- YCd3 (Fm-3m, no. 225): PW91 elastic stiffness coefficient c44 34.67 GPa, Poisson's ratio (Voigt–Reuss–Hill average) 0.337, speed of sound (longitudinal, polycrystalline) 3.400 km s⁻¹, speed of sound (shear waves, polycrystal) 1.685 km s⁻¹, θ_D from the mean sound velocity 197.4 K
- PbCdSeTe (R3m, no. 160): DFT-PBEsol elastic stiffness coefficient c44 27.61 GPa, Poisson's ratio (Voigt–Reuss–Hill average) 0.318, speed of sound (longitudinal, polycrystalline) 3.293 km s⁻¹, speed of sound (shear waves, polycrystal) 1.700 km s⁻¹, θ_D from the mean sound velocity 185.4 K
- Cu2GaBTe4 (I-4, no. 82): PET-OMAD-S (machine-learned potential) elastic stiffness coefficient c44 39.05 GPa, Poisson's ratio (Voigt–Reuss–Hill average) 0.298, speed of sound (longitudinal, polycrystalline) 4.084 km s⁻¹, speed of sound (shear waves, polycrystal) 2.191 km s⁻¹, θ_D from the mean sound velocity 252.3 K
- PdMnSbBi (P3m1, no. 156): PET-OMat-S (machine-learned potential) elastic stiffness coefficient c44 30.64 GPa
- Al3Ni (Pm-3m, no. 221): PBE+SOC elastic stiffness coefficient c44 26.03 GPa, Poisson's ratio (Voigt–Reuss–Hill average) 0.354, speed of sound (longitudinal, polycrystalline) 6.236 km s⁻¹, speed of sound (shear waves, polycrystal) 2.967 km s⁻¹, θ_D from the mean sound velocity 410.0 K
- HgCd3S3Se (P3m1): MACE-MPA-0 (machine-learned potential) elastic stiffness coefficient c44 12.24 GPa, Poisson's ratio (Voigt–Reuss–Hill average) 0.361, speed of sound (longitudinal, polycrystalline) 3.497 km s⁻¹, speed of sound (shear waves, polycrystal) 1.633 km s⁻¹, θ_D from the mean sound velocity 181.4 K
- Zr4CoHg (I422, no. 97): MACE-MPA-0 (machine-learned potential) elastic stiffness coefficient c44 23.88 GPa
- ZrTaNb2N4 (P3m1): PET-MAD-S 1.6 (machine-learned potential) elastic stiffness coefficient c44 175.7 GPa, Poisson's ratio (Voigt–Reuss–Hill average) 0.188, speed of sound (longitudinal, polycrystalline) 7.288 km s⁻¹, speed of sound (shear waves, polycrystal) 4.518 km s⁻¹, θ_D from the mean sound velocity 662.1 K